Simulation summary

WC predicts that SrCaSb2O2Se3 (space group Cm) has a computed band gap of 0.41 eV.
DFT-PBEsol predicts that magnesium on the zinc site (next to 2 Cu and 10 Zn) in CuZn₈ (space group I4/mmm) (sublattice concentration 1/24) has a density of states within about 0.4 eV of the Fermi level of 0.310 states/eV per atom.
r²SCAN+D3(BJ)-ATM+SOC gives a neutral nitrogen vacancy defect (next to 5 Ti and 1 Zr) in ordered Zr₀.₅Ti₁.₅N (space group Amm2) (calculated in a cell of 24 atoms) a density of states within about 0.4 eV of the Fermi level of 0.575 states/eV per atom.
PBEsol+DMFT gives the neutral arsenic self-interstitial in La₂Co₄Ge₃As (space group P4mm) (calculated in a cell of 30 atoms) a largest lasting moment of a d shell in the paramagnet of 0.534 μB and a largest instantaneous moment of a d shell of 1.455 μB.
DFT-r2SCAN predicts that neutral antisite gold on the aluminum sublattice in YAuAgAl (space group F4̄3m) (calculated in a cell of 32 atoms) has a density of states within about 0.4 eV of the Fermi level of 0.392 states/eV per atom.
PBEsol+DMFT gives the (110) surface of CrZn4 (space group I4/m) (12.6 Å film) a largest lasting moment of a d shell in the paramagnet of 3.622 μB and a largest instantaneous moment of a d shell of 3.791 μB.
PET-OMat-S (machine-learned potential) predicts that CoPt8 (space group I4/mmm) has an elastic constant C44 of 89.06 GPa, a Poisson's ratio (Hill average) of 0.367, a longitudinal speed of sound in a polycrystal of 3.990 km/s, a transverse speed of sound in a polycrystal of 1.827 km/s and an elastic Debye temperature of 247.4 K.
DFT-r2SCAN gives Cu substituting for Au in PdAu (space group R-3m) (1 in 16) a density of states within about 0.4 eV of the Fermi level of 0.680 states/eV per atom.
DFT-r2SCAN predicts that the (010) surface of Ni₂SnSb (space group Pbcm) (film thickness 10.2 Å) has a surface energy of 1.13 J/m2.
DFT-HSE06 gives FeAl₂ (space group P4/mmm) a density of states within about 0.4 eV of the Fermi level of 0.297 states/eV per atom, a spin polarisation near the Fermi level of -9.51 % and a largest spin moment on one atom of 2.503 μB.
rVV10 gives As2Se3 (space group P-3m1) a hole mass (harmonic mean over directions) of 0.382 m_e.
SOGGA gives bromine on the sulfur site in KNaS (space group Pnma) (sublattice concentration 1/8) a substitution energy of 0.76 eV.